| Formula | Space group | Case | Theory | Remark | ΔE_f [eV per atom] |
|---|---|---|---|---|---|
| Cu4CdHgSi2O8 | Pm | - | DFT (PBEsol) | - | -1.3 |
| monoclinic Fr2Tl3I5 | C2/m | - | PET-MAD-S 1.6 (machine-learned potential) | - | -1.3 |
| Cd5STe2Se2 | C2/m | - | DFT (PBEsol) | - | -0.4 |
| RhCu5Al6 | Cmmm | - | optB88-vdW | doubtful: it includes the strain energy of another functional's geometry | -0.3 |
| rhombohedral Pd5Sn | R32 | - | DFT (PBEsol) | - | -0.4 |
| rhombohedral tungsten sesquioxide | R-3c | - | DFT (PBEsol) | - | -1.6 |
| tetragonal La8Zn | I4/mmm | - | MACE-MPA-0 (machine-learned potential) | - | 0.0 |
| cubic Ba2CoVO6 | Fm-3m | - | WC | doubtful: the run may have ended in a false, metastable or unconverged electronic or spin state | -2.3 |
| orthorhombic TaNbO5 | Pmc21 | - | DFT (PBEsol) | - | -2.7 |
| cubic RuPtZnAl | F-43m | - | PET-MAD-S 1.6 (machine-learned potential) | - | -0.7 |
| orthorhombic Sc4PAsBi2 | Imma | - | r2SCAN meta-GGA | - | -1.2 |
| Zn3GaAlN4 | Cc | - | DFT (PBEsol) | - | -0.3 |
| hexagonal Mg3Y3AgZn2 | P-62m | - | SevenNet-l3i5 (machine-learned potential) | doubtful: it relaxed to a cell whose proportions differ from the given one's by over 8% | -0.3 |
| monoclinic ScHf3Te8 | C2/m | freestanding sheet, 1-layer | optB88-vdW | doubtful: it includes the strain energy of another functional's geometry | -0.8 |
| tetragonal In5AsSb4 | I-4 | - | DFT (PBEsol) | - | -0.1 |
| monoclinic Au4Cu2Zn3 | C2/m | - | HSE06 hybrid DFT | doubtful: it includes the strain energy of another functional's geometry | -0.2 |